- fluorinated α-Al₂O₃ (0001) surface with an F coverage of 10.2 nm⁻², reaction Al* + pyridine(g) → Al(py)* (py = pyridine) at a top Al atom (originally bonded to 3 F and 3 O), in a rebuilt form of the surface, 1.37 nm² cell: ωB97M-V//r2SCAN+rVV10 (remark: not checked against measurements; a state may be metastable; the starting site has a lower form; the surface has many rebuilt forms, and lower ones may exist) reaction energy of the ligand's uptake -2.47 eV
- (100) facet of HfF₄, reaction Hf(py)* + pyridine(g) → Hf(py)2* (py = pyridine) at a top Hf atom (originally bonded to 6 F), 1.52 nm² cell: ωB97M-V//r2SCAN+rVV10 (remark: not checked against measurements; a state may be metastable) reaction energy of the ligand's uptake -1.10 eV
- chlorinated monoclinic HfO2(-111), with 9.2 Cl per nm², reaction Hf(N2H4)* + N2H4(g) → Hf(N2H4)2* at a top Hf atom (originally bonded to 4 O and 3 Cl), 1.31 nm² cell: HSE06-D3(BJ)//r2SCAN+rVV10 (remark: not checked against measurements; includes the strain of a crowded layer; may include a rearrangement of the surface) reaction energy of the ligand's uptake -1.07 eV
- α-AlF₃, (112̄0) surface, reaction Al* + F* + HCl(g) → AlCl* + HF(g) at a top Al atom (originally bonded to 5 F), 1.39 nm² cell: rev-vdW-DF2//r2SCAN+rVV10 (remark: not checked against measurements) reaction energy of the ligand's uptake 0.28 eV